Simulation summary

formula & system & theory & remark & initial-state Ga 1s core-level binding energy shift relative to the Ga average in the defect-free film [eV] & initial-state contribution to the Ga 1s binding energy shift, referenced to the same atom with no defect present [eV] \\
\hline
In-Ga-Zn oxide (amorphous, 2:1:2 metal atomic ratio) & Ga atom (bonded to 5 O; 2.77 Å from the defect) at interstitial H (charge -1; as a hydroxyl; nearest metals Zn at 2.4 Å, Ga at 2.5 Å, Ga at 2.6 Å, In at 2.8 Å and Ga at 2.8 Å) & r²SCAN & not checked against measurements; a learned potential made the glass; the structure isn't a minimum in HSE06; it may ionize in a larger cell; metals trap two of the electrons, and in HSE06 such forms are almost never as stable as charge +1; includes a lasting rearrangement of the glass; without the cell's charged background, about 0.2 eV higher per unit of positive charge; with the core hole its sign may differ & -0.21 & 0.13 \\
amorphous In-Ga-Zn oxide (In:Ga:Zn = 3:1:2) & Ga atom (bonded to 4 O; 3.91 Å from the defect) at interstitial H (charge +1; as a hydroxyl; nearest metals Zn at 2.3 Å, Zn at 2.4 Å, In at 2.6 Å, In at 2.6 Å and In at 2.8 Å) & r²SCAN & not checked against measurements; a learned potential made the glass; without the cell's charged background, about 0.2 eV higher per unit of positive charge; with the core hole its sign may differ & 0.45 & 0.09 \\
amorphous indium gallium oxide with an atomic In:Ga ratio of 1:2 & Ga atom (bonded to 5 O; to 6 O without the defect; 2.34 Å from the defect) at an O vacancy (charge 0; the missing O was bonded to 1 In and 3 Ga; nearest metals In at 1.8 Å, Ga at 1.9 Å, Ga at 2.3 Å, Ga at 2.3 Å and Ga at 3.2 Å) & r²SCAN & not checked against measurements; a learned potential made the glass; with the core hole its sign may differ & 0.22 & 0.16 \\
amorphous InGaZnO$_{4}$ with a low mass density of 5.53 g cm⁻³ & Ga atom (bonded to 4 O; 2.70 Å from the defect) at interstitial H (charge -1; as a hydroxyl; nearest metals Zn at 2.5 Å, Zn at 2.5 Å, In at 2.6 Å, Ga at 2.7 Å and Ga at 2.9 Å) & r²SCAN & not checked against measurements; a learned potential made the glass; metals trap two of the electrons, and in HSE06 such forms are almost never as stable as charge +1; without the cell's charged background, about 0.2 eV higher per unit of positive charge; with the core hole its sign may differ & 0.21 & 0.22 \\
In-Ga-Zn oxide (amorphous, 4:1:1 metal atomic ratio) & Ga atom (neighbours O at 1.87, 1.90, 1.92 and 2.01 Å; H at 1.78 Å; nearest metal Ga at 3.13 Å; 1.78 Å from the defect) at an O vacancy holding one H (charge -1; as H on metal; the missing O was bonded to 1 In and 2 Ga; nearest metals Zn at 1.7 Å, In at 1.8 Å, In at 2.3 Å, In at 2.4 Å and Ga at 3.5 Å) & r²SCAN & not checked against measurements; a learned potential made the glass; metals trap two of the electrons, and in HSE06 such forms are almost never as stable as charge +1; without the cell's charged background, about 0.2 eV higher per unit of positive charge; with the core hole its sign may differ & 0.07 & 0.22 \\
amorphous gallium zinc oxide with an atomic Ga:Zn ratio of 5:1 & Ga atom (bonded to 4 O; 3.63 Å from the defect) at an O vacancy holding two H (charge 0; as two H on metals; the missing O was bonded to 2 Ga and 2 Zn; nearest metals Zn at 1.8 Å, Ga at 2.0 Å, Ga at 2.1 Å, Zn at 2.3 Å and Ga at 3.3 Å) & r²SCAN & not checked against measurements; a learned potential made the glass; with the core hole its sign may differ & 0.36 & -0.02 \\
amorphous Ga-Zn oxide (Ga:Zn = 1:5) & Ga atom (with a share of the trapped electrons; neighbours O at 1.89, 1.90 and 1.96 Å; nearest metal Zn at 2.52 Å; 1.57 Å from the defect) at an O vacancy (charge 0; the missing O was bonded to 1 Ga and 2 Zn; nearest metals Ga at 1.6 Å, Zn at 1.7 Å, Zn at 2.4 Å, Zn at 2.8 Å and Zn at 2.8 Å) & r²SCAN & not checked against measurements; a learned potential made the glass; with the core hole its sign may differ & -0.23 & -0.02 \\
In-Ga-Zn oxide (amorphous, 1:1:2 metal atomic ratio) & Ga atom (neighbours O at 1.82, 1.83, 1.85 and 1.91 Å; nearest metal Ga at 2.91 Å; 2.4 Å from the defect) at interstitial H (charge +1; as a hydroxyl; nearest metals Ga at 2.4 Å, Ga at 2.6 Å, In at 2.8 Å, Zn at 3.1 Å and In at 3.3 Å) & r²SCAN & not checked against measurements; a learned potential made the glass; without the cell's charged background, about 0.2 eV higher per unit of positive charge; with the core hole its sign may differ & 0.25 & 0.43 \\
amorphous gallium zinc oxide with an atomic Ga:Zn ratio of 1:1 & Ga atom (bonded to 5 O; 3.48 Å from the defect) at an O vacancy (charge 0; the missing O was bonded to 3 Ga; nearest metals Ga at 1.5 Å, Ga at 1.7 Å, Ga at 2.7 Å, Zn at 3.1 Å and Zn at 3.2 Å) & r²SCAN & not checked against measurements; a learned potential made the glass; with the core hole its sign may differ & 0.02 & -0.26 \\
In-Ga-Zn oxide (amorphous, 5:1:6 metal atomic ratio) & Ga atom (bonded to 4 O; 3.42 Å from the defect) at interstitial H (charge -1; as H on metal; nearest metals Zn at 1.7 Å, Zn at 1.8 Å, Zn at 2.7 Å, Zn at 3.1 Å and Zn at 3.2 Å) & r²SCAN & not checked against measurements; a learned potential made the glass; usually not the lowest form at this charge; without the cell's charged background, about 0.2 eV higher per unit of positive charge; with the core hole its sign may differ & 0.40 & -0.02 \\
amorphous gallium zinc oxide with an atomic Ga:Zn ratio of 1:2 & Ga atom (with a share of the trapped electrons; neighbours O at 1.89, 1.94 and 1.97 Å; nearest metal Zn at 2.36 Å; 2.51 Å from the defect) at interstitial H (charge -1; as a hydroxyl; nearest metals Ga at 2.3 Å, Ga at 2.5 Å, Ga at 2.6 Å, Zn at 3.1 Å and Zn at 3.1 Å) & r²SCAN & not checked against measurements; a learned potential made the glass; metals trap two of the electrons, and in HSE06 such forms are almost never as stable as charge +1; without the cell's charged background, about 0.2 eV higher per unit of positive charge; with the core hole its sign may differ & -0.44 & -0.70 \\
amorphous indium gallium oxide with an atomic In:Ga ratio of 1:1 & Ga atom (bonded to 5 O; 3.86 Å from the defect) at an O vacancy (charge 0; the missing O was bonded to 3 In; nearest metals In at 1.7 Å, In at 1.9 Å, In at 2.6 Å, Ga at 3.4 Å and Ga at 3.5 Å) & r²SCAN & not checked against measurements; a learned potential made the glass; with the core hole its sign may differ & -0.22 & 0.09 \\